Q: What does PBEsol give for FeS [P-6m2] (remark: not the ground state)?
A: The net magnetization is 1.13 μB per atom.

Task: estimate the r²SCAN result for Ni2Cu4Al [R3m].
Answer: net magnetization 0.08 μB per atom

Task: estimate the LDA result for Ba2CuF6 [I4/mmm].
Answer: net magnetization 0.00 μB per atom

Q: What does r²SCAN give for Y2MnS4 [Cmc2_1] (spins alternating (001) planes)?
A: The net magnetization is 0.00 μB per atom.

Task: estimate the LDA result for Fe2Ga [P-3m1].
Answer: net magnetization 1.35 μB per atom

Q: What does LDA give for MnIrO4 [P2/m] (-1% biaxial strain in the (100) plane)?
A: The net magnetization is 0.39 μB per atom.

Q: What does r2SCAN+rVV10 give for W2Mo5Co [Pmmm]?
A: The net magnetization is 0.28 μB per atom.

Task: estimate the LDA result for MnAl2 [P4/mmm] (on the lattice of MnGa2).
Answer: net magnetization 0.24 μB per atom

Task: estimate the r²SCAN result for Sr3RuFe2O9 [P-3m1] (+0.5% biaxial strain in the (11-20) plane).
Answer: net magnetization 0.76 μB per atom

Q: What does r²SCAN give for Ti4CrN4 [I4/m]?
A: The net magnetization is 0.14 μB per atom.

Task: estimate the HSE06 result for LiLu2FeO6 [R-3] (spins up-up-down).
Answer: net magnetization 0.10 μB per atom

Q: What does rev-vdW-DF2 give for Mn2CN2O2 [C2/m]?
A: The net magnetization is 0.00 μB per atom.

Q: What does r²SCAN give for AgInMnTe2 [I-4m2]?
A: The net magnetization is 0.00 μB per atom.

Task: estimate the BLYP result for Ru2Ir9Co [P4/mmm] (at 4.5 GPa).
Answer: net magnetization 0.05 μB per atom

Task: estimate the WC result for triiron tetraselenide (Fe3Se4) [C2/m].
Answer: net magnetization 0.41 μB per atom
Measurements on it find a saturation moment per atom of 0.0986 μB (ordered NiAs type).

Q: What does r²SCAN give for FeCoPd4Ni5 [Cm] (+3% biaxial strain in the (001) plane, other dimensions held)?
A: The net magnetization is 0.94 μB per atom.

Q: What does BLYP give for V5Ru4Co [P4/mmm]?
A: The net magnetization is 0.29 μB per atom.

Q: What does vdW-DF-C09 give for CuFeBi [P4/nmm] (+0.8% uniaxial strain along [001])?
A: The net magnetization is 0.81 μB per atom.

Task: estimate the r2SCAN+D3(BJ) result for VPt3Se4Te4 [P3m1] (spins alternating (0001) planes).
Answer: net magnetization 0.00 μB per atom

Q: What does r²SCAN give for Ni3Au4 [I4/mmm] (-1.2% uniaxial strain along [100])?
A: The net magnetization is 0.20 μB per atom.

Task: estimate the WC result for Co4PtCu [P-6].
Answer: net magnetization 1.19 μB per atom

Q: What does HSE06 give for SbMnSe5 [P2_1/m]?
A: The net magnetization is 0.46 μB per atom.

Q: What does r²SCAN give for Pd8Ni3Pt [P1] (+0.8% uniaxial strain along [100])?
A: The net magnetization is 0.49 μB per atom.

Task: estimate the PBEsol+SOC result for UFe4Si4 [I4/m] (remark: not the ground state).
Answer: net magnetization 0.15 μB per atom